First-principles data

At the r2SCAN+rVV10 level, Er:HfO2 in the antipolar Pbca phase, 6.25 cation% Er, with compensating V_O on 1.56% of O sites (coherent with the (001) plane of the polar phase at 0% biaxial strain, in its own most stable orientation, one SQS supercell (Hf30Er2O63)) shows a Q_Bader(Er), mean of 2.22 e, a Q_Bader(Hf), mean of 2.73 e and a Q_Bader(O), mean of -1.37 e.